Simulation summary

We ran AM05 on V<sub>5</sub>Cr (space group Cmmm) and found that its DOS within ~0.4 eV of E<sub>F</sub> is 1.378 states/eV per atom.

When a substitutional Hf impurity at the Ba site (Hf<sub>Ba</sub>) (20-fold site) in BaPt<sub>3</sub> (space group C2/m) (substituted fraction x = 1/9) is calculated with GGA-PBEsol, the DOS within ~0.4 eV of E<sub>F</sub> is 0.593 states/eV per atom.

We ran TASK on Ta5Se8 (space group C2/m) and found that its DOS within ~0.4 eV of E<sub>F</sub> is 0.436 states/eV per atom.

When a substitutional Cd impurity at the Pt site (Cd<sub>Pt</sub>) (site 2 of 2) in D024 TiPt<sub>3</sub> (space group P6<sub>3</sub>/mmc) (dopant: Cd, 2.78%) is calculated with GGA-PBEsol, the DOS within ~0.4 eV of E<sub>F</sub> is 0.595 states/eV per atom.

We ran HSE on Au<sub>3</sub>In<sub>4</sub>Bi<sub>3</sub> (space group P3m1) and found that its DOS within ~0.4 eV of E<sub>F</sub> is 0.353 states/eV per atom.

We ran BLYP on SrCuAlN (space group P4/nmm) and found that its DOS within ~0.4 eV of E<sub>F</sub> is 0.264 states/eV per atom.

We ran rVV10 on a neutral Pt-site vacancy (V<sub>Pt</sub>) in ZrPtSe<sub>2</sub>Te<sub>2</sub> (space group P-3m1) (24 atoms/cell) and found that its DOS within ~0.4 eV of E<sub>F</sub> is 0.461 states/eV per atom.

We ran MS1 on a neutral Ca-on-Au antisite (next to 10 Au and 2 Ca) in CaAu7 (space group Fm-3m) (32-atom cell) and found that its DOS within ~0.4 eV of E<sub>F</sub> is 0.316 states/eV per atom.

When Y2HfN3 (space group P-3m1) is calculated with r²SCAN, the DOS within ~0.4 eV of E<sub>F</sub> is 0.181 states/eV per atom.

When a substitutional Se impurity at the S site (Se<sub>S</sub>) in Sc<sub>2</sub>BiS (space group R-3m) (substituted fraction x = 1/7) is calculated with GGA-PBEsol, the DOS within ~0.4 eV of E<sub>F</sub> is 0.568 states/eV per atom.

We ran HSE on neutral interstitial Mg (Mg<sub>i</sub>) in MgSc<sub>2</sub>In (space group Pmmm) (32 atoms/cell) and found that its DOS within ~0.4 eV of E<sub>F</sub> is 0.553 states/eV per atom.

When Ge substituting for Al in V3Al (space group Pm-3n) (12.5% Ge) is calculated with r²SCAN+rVV10, the DOS within ~0.4 eV of E<sub>F</sub> is 1.387 states/eV per atom.

When anti-NiAs-type NbN is calculated with HSE, the DOS within ~0.4 eV of E<sub>F</sub> is 0.142 states/eV per atom.

We ran r²SCAN+SOC on a neutral Ba vacancy in Ba2Au4In3Sb (space group P-4m2) (30-atom cell) and found that its DOS within ~0.4 eV of E<sub>F</sub> is 0.460 states/eV per atom.

When the point defect O_N (site 2 of 2) in Ta2WCN2 (space group P1) (1 out of 12) is calculated with r²SCAN+rVV10, the DOS within ~0.4 eV of E<sub>F</sub> is 0.187 states/eV per atom.

We ran r²SCAN+SOC on Rh on a lattice site (Rh<sub>Ti</sub>) (11-fold site) in omega-Ti (substituted fraction x = 1/36) and found that its DOS within ~0.4 eV of E<sub>F</sub> is 1.074 states/eV per atom.

We ran GGA-PBEsol on YZr<sub>2</sub>Zn<sub>9</sub> (space group C2/m) and found that its DOS within ~0.4 eV of E<sub>F</sub> is 0.673 states/eV per atom.

We ran TM on a substitutional Sb impurity at the Sn site (Sb<sub>Sn</sub>) in Au<sub>4</sub>Sn<sub>3</sub> (space group I-43d) (substituted fraction x = 1/12) and found that its DOS within ~0.4 eV of E<sub>F</sub> is 0.372 states/eV per atom.

We ran GGA-PBEsol on Y<sub>5</sub>Ni<sub>2</sub>As (space group Fmmm) and found that its DOS within ~0.4 eV of E<sub>F</sub> is 0.911 states/eV per atom.

When AgCuIn4 (space group Fmmm) is calculated with r²SCAN, the DOS within ~0.4 eV of E<sub>F</sub> is 0.344 states/eV per atom.

When neutral interstitial Ge (Ge<sub>i</sub>) in V<sub>10</sub>Ge<sub>7</sub> (space group P-31m) (34 atoms/cell) is calculated with HSE, the DOS within ~0.4 eV of E<sub>F</sub> is 0.473 states/eV per atom.

We ran GGA-PBEsol on FeCo<sub>2</sub>SiGe (space group Pmma) and found that its DOS within ~0.4 eV of E<sub>F</sub> is 0.833 states/eV per atom, its spin polarization around the Fermi energy is -29.98 %, its maximum local spin moment is 2.103 μB and its energy of mixing ΔE<sub>mix</sub> (reference states: FeCo<sub>2</sub>Ge<sub>2</sub> and FeCo<sub>2</sub>Si<sub>2</sub>, both in space group Pmma) is 12.86 meV/atom.

When Pd<sub>3</sub>Se<sub>2</sub> (space group Cmcm) is calculated with HISS, the DOS within ~0.4 eV of E<sub>F</sub> is 0.428 states/eV per atom.

We ran SOGGA11 on neutral Ge on the Pd site (Ge<sub>Pd</sub>) (site 2 of 5) in Pd<sub>12</sub>Ag<sub>3</sub>Ge (space group P4/mmm) (32 atoms/cell) and found that its DOS within ~0.4 eV of E<sub>F</sub> is 0.807 states/eV per atom.

We ran HSE on Ta<sub>2</sub>CrWN<sub>2</sub> (space group P4mm) and found that its DOS within ~0.4 eV of E<sub>F</sub> is 0.238 states/eV per atom and its energy of mixing ΔE<sub>mix</sub> (reference states: TaCrN and TaWN, both in space group P4/nmm) is -24.50 meV/atom.

We ran r²SCAN+D3(BJ) on Sn<sub>3</sub>TiTe<sub>8</sub> (space group R-3m) and found that its DOS within ~0.4 eV of E<sub>F</sub> is 0.562 states/eV per atom.

We ran r²SCAN on SrCa<sub>5</sub>Zn<sub>4</sub>Ga<sub>2</sub> (space group P3m1) and found that its DOS within ~0.4 eV of E<sub>F</sub> is 0.565 states/eV per atom and its energy of mixing ΔE<sub>mix</sub> (reference states: Ca<sub>3</sub>Zn<sub>2</sub>Ga and Sr<sub>3</sub>Zn<sub>2</sub>Ga, both in space group P-3m1) is 10.55 meV/atom.

We ran r²SCAN+SOC on a substitutional La impurity at the Y site (La<sub>Y</sub>) in Y<sub>3</sub>Ni<sub>2</sub>AuIn<sub>3</sub> (space group P31m) (substituted fraction x = 1/9) and found that its DOS within ~0.4 eV of E<sub>F</sub> is 0.589 states/eV per atom.

We ran GGA-PBEsol on a substitutional Sc impurity at the U site (Sc<sub>U</sub>) in UReB<sub>3</sub> (space group P6<sub>3</sub>/mmc) (substituted fraction x = 1/12) (remark: doubtful) and found that its DOS within ~0.4 eV of E<sub>F</sub> is 0.640 states/eV per atom.

We ran LDA on Co substituting for Pd in PdZn7 (space group Fm-3m) (1 in 4) (remark: doubtful) and found that its DOS within ~0.4 eV of E<sub>F</sub> is 0.259 states/eV per atom.

We ran r²SCAN+SOC on Hf<sub>5</sub>NbRu<sub>6</sub> (space group Immm) and found that its DOS within ~0.4 eV of E<sub>F</sub> is 0.485 states/eV per atom.

We ran r²SCAN on a neutral S vacancy in Zr5Sn3S (space group P63/mcm) (36-atom cell) (remark: doubtful: the average over energy may be far from the value at the Fermi level itself, and can even change the other way) and found that its DOS within ~0.4 eV of E<sub>F</sub> is 0.487 states/eV per atom.